DFT results

We ran DFT (r2SCAN) on Mo2P2O(0001) surface (R-3m) (6.2 Å thick) (remark: doubtful: it includes the strain energy of another functional's geometry) and found that its surface energy is 0.9 J/m².
We ran optB86b-vdW on fcc Hf(110) surface (18.7 Å thick) (remark: doubtful: it includes the strain energy of another functional's geometry) and found that its surface energy is 2.0 J/m².
When the (110) surface of TiW6 (C2/m) (13.0 Å film) is calculated with DFT (LDA) (remark: doubtful: it includes the strain energy of another functional's geometry), the surface energy is 4.1 J/m².
We ran PBE+D3(BJ) on the (11-20) surface of CdSnTe3 (R3m) (8.7 Å film) (remark: doubtful: it includes the strain energy of another functional's geometry) and found that its surface energy is 0.3 J/m².